DFT results

Formula	System	Functional	Remark	Result
the aqueous cleavage of the Si-O bond of Si(OH)3-OGe(OH)3 (a cluster model of SiGe's oxide) by HF with HCl	3 further explicit waters, etchant at 1 mol/L, its parts already together, associative path	ωB97M-V/SMD//B3LYP-D4	this method missed its lab check; the change with temperature is unreliable	Δ‡G at 80 °C (greatest increase from the reactants or any preceding local minimum) 64.8 kJ mol⁻¹; log₁₀(k_TST/s⁻¹) per bond (80 °C, [preassociated etchant] = 1 M) 3.3
aqueous cleavage of the Hf-O bond of Hf(OH)3-OZr(OH)3 (a cluster model of doped or mixed HfO2) by acid hydrolysis with H3O⁺	3 extra explicit H2O, [etchant] = 1 M, hydrolysis pathway	ωB97M-V/SMD//B3LYP-D4	this method missed its lab check; the change with temperature is unreliable; a lower path may exist; the metal has fewer neighbors than in many solids, so may react far more easily than its film; the metal may hold too few waters; ωB97M-V's barriers on metals are below measured ones; forms with a further bridge, which can be much lower, were left out	Δ‡G at 80 °C (greatest increase from the reactants or any preceding local minimum) 69.8 kJ mol⁻¹; base-10 logarithm of the per-bond Eyring rate in s⁻¹ at 80 °C and an etchant concentration of 1 mol L⁻¹ 2.5; Δ‡G at 160 °C (greatest increase from the reactants or any preceding local minimum) 73.0 kJ mol⁻¹; base-10 logarithm of the per-bond Eyring rate in s⁻¹ at 160 °C and an etchant concentration of 1 mol L⁻¹ 4.1
wet-etch step in which aqueous F⁻ breaks the Si-Ge bond of the SiGe cluster model Si(GeH3)(OH)2-GeH3	1 M etchant, 6 more waters treated explicitly, associative channel	ωB97M-V/SMD//B3LYP-D4	this method missed its lab check; the change with temperature is unreliable; ωB97M-V's barriers for Ge and SiGe are far above those from measured etch rates	Δ‡G at 80 °C (greatest increase from the reactants or any preceding local minimum) 40.1 kJ mol⁻¹; base-10 logarithm of the per-bond Eyring rate in s⁻¹ at 80 °C and an etchant concentration of 1 mol L⁻¹ 6.9
the aqueous cleavage of the In-As bond of In(OH)2(H2O)-AsH2 (a cluster model of InAs) by HF	no further explicit waters, etchant at 1 mol/L, a path on which the metal first binds the new group	ωB97M-V/SMD//B3LYP-D4	this method missed its lab check; the change with temperature is unreliable; the metal has fewer neighbors than in many solids, so may react far more easily than its film; the metal may hold too few waters; ωB97M-V's barriers on metals are below measured ones	Gibbs energy of activation at 80 °C taken as the largest increase from the reactants or any preceding minimum on or off the reaction path 121.0 kJ mol⁻¹; base-10 logarithm of the per-bond Eyring rate in s⁻¹ at 80 °C and an etchant concentration of 1 mol L⁻¹ -5.0
the aqueous cleavage of the Si-Br bond of SiH3-Br by HF2⁻	3 further explicit waters, etchant at 1 mol/L, associative path	ωB97M-V/SMD//B3LYP-D4	this method missed its lab check; the change with temperature is unreliable; rough, as its top isn't a saddle	Δ‡G at 80 °C (greatest increase from the reactants or any preceding local minimum) 31.4 kJ mol⁻¹; base-10 logarithm of the per-bond Eyring rate in s⁻¹ at 80 °C and an etchant concentration of 1 mol L⁻¹ 8.2
wet-etch step in which aqueous F⁻ breaks the Zr-O bond of the ZrO2 cluster model Zr(OH)3-OZr(OH)3	no added explicit waters, c(etchant) = 1 mol dm⁻³, path starting with coordination of the new group to the metal	ωB97M-V/SMD//B3LYP-D4	this method missed its lab check; the change with temperature is unreliable; the metal has fewer neighbors than in many solids, so may react far more easily than its film; the metal may hold too few waters; with so few waters the barrier may be far off; ωB97M-V's barriers on metals are below measured ones; forms with a further bridge, which can be much lower, were left out	Δ‡G at 80 °C (greatest increase from the reactants or any preceding local minimum) 98.3 kJ mol⁻¹; base-10 logarithm of the per-bond Eyring rate in s⁻¹ at 80 °C and an etchant concentration of 1 mol L⁻¹ -1.7
titanium silicate model compound SiF3-OTi(OH)3 undergoing Si–O rupture through acidic hydrolysis with H3O⁺ in aqueous medium	1 M etchant, 3 more waters treated explicitly, associative channel	ωB97M-V/SMD//B3LYP-D4	this method missed its lab check; the change with temperature is unreliable; the metal has fewer neighbors than in many solids, so may react far more easily than its film; the metal may hold too few waters; forms with a further bridge, which can be much lower, were left out	Δ‡G at 80 °C (greatest increase from the reactants or any preceding local minimum) 41.7 kJ mol⁻¹; base-10 logarithm of the per-bond Eyring rate in s⁻¹ at 80 °C and an etchant concentration of 1 mol L⁻¹ 6.7; Δ‡G at 160 °C (greatest increase from the reactants or any preceding local minimum) 57.9 kJ mol⁻¹; base-10 logarithm of the per-bond Eyring rate in s⁻¹ at 160 °C and an etchant concentration of 1 mol L⁻¹ 6.0
H3O⁺-mediated Si–O bond hydrolysis in SiH2(GeH3)–OH (SiGe cluster model) in aqueous solution	1 M etchant, 3 more waters treated explicitly, associative channel	ωB97M-V/SMD//B3LYP-D4	this method missed its lab check; the change with temperature is unreliable; probably too high, as the hydronium must stay beside the bond	Δ‡G at 80 °C (greatest increase from the reactants or any preceding local minimum) 57.3 kJ mol⁻¹; base-10 logarithm of the per-bond Eyring rate in s⁻¹ at 80 °C and an etchant concentration of 1 mol L⁻¹ 4.4; Δ‡G at 160 °C (greatest increase from the reactants or any preceding local minimum) 70.5 kJ mol⁻¹; base-10 logarithm of the per-bond Eyring rate in s⁻¹ at 160 °C and an etchant concentration of 1 mol L⁻¹ 4.5
aqueous oxidation of the Ge-Ge bond of GeH3-GeH3 (a cluster model of germanium) by H2O2 with HF	3 extra waters included explicitly, relative to the preassociated etchant at 1 M, single-step oxidation path	ωB97M-V/SMD//B3LYP-D4	this method missed its lab check; the change with temperature is unreliable; B3LYP-D4 and ωB97M-V disagree, so the saddle may be misplaced; probably too high, as this functional overestimates saddles with a long O-O bond; ωB97M-V's barriers for Ge and SiGe are far above those from measured etch rates	Δ‡G at 80 °C (greatest increase from the reactants or any preceding local minimum) 179.1 kJ mol⁻¹; log₁₀(k_TST/s⁻¹) per bond (80 °C, [preassociated etchant] = 1 M) -13.6
the aqueous cleavage of the Zr-O bond of ZrF3-OZr(OH)3 (a cluster model of ZrO2) by water	3 further explicit waters, in pure water, hydrolysis	ωB97M-V/SMD//B3LYP-D4	this method missed its lab check; the change with temperature is unreliable; the metal has fewer neighbors than in many solids, so may react far more easily than its film; the metal may hold too few waters; ωB97M-V's barriers on metals are below measured ones; forms with a further bridge, which can be much lower, were left out	Δ‡G at 80 °C (greatest increase from the reactants or any preceding local minimum) 50.5 kJ mol⁻¹; common logarithm of the transition-state theory (TST) rate per bond per second in pure water at 80 °C 5.4; common logarithm of the transition-state theory (TST) rate per bond per second in pure water at 160 °C 6.9
Si–N bond cleavage in SiF3-NHSi(CH3)3 (a cluster model of SiCN) by HF together with H3O⁺ in aqueous solution	with 3 extra water molecules treated explicitly, 1 mol L⁻¹ preassembled etchant, via an associative pathway	ωB97M-V/SMD//B3LYP-D4	this method missed its lab check; the change with temperature is unreliable; another path, with a much lower barrier, may be taken instead; ωB97M-V's Si-N barriers are far below those from measured etch rates	Gibbs energy of activation at 80 °C taken as the largest increase from the reactants or any preceding minimum on or off the reaction path 69.2 kJ mol⁻¹; log₁₀(k_TST/s⁻¹) per bond (80 °C, [preassociated etchant] = 1 M) 2.6
the aqueous cleavage of the Ti-O bond of TiF3-OSi(OH)3 (a cluster model of a silicate of Ti) by HCl	3 further explicit waters, etchant at 1 mol/L, its parts already together, a path on which the metal first binds the new group	ωB97M-V/SMD//B3LYP-D4	this method missed its lab check; the change with temperature is unreliable; rough, as its top isn't a saddle; the metal has fewer neighbors than in many solids, so may react far more easily than its film; the metal may hold too few waters; ωB97M-V's barriers on metals are below measured ones; forms with a further bridge, which can be much lower, were left out	Δ‡G at 80 °C (greatest increase from the reactants or any preceding local minimum) 42.7 kJ mol⁻¹; log₁₀(k_TST/s⁻¹) per bond (80 °C, [preassociated etchant] = 1 M) 6.5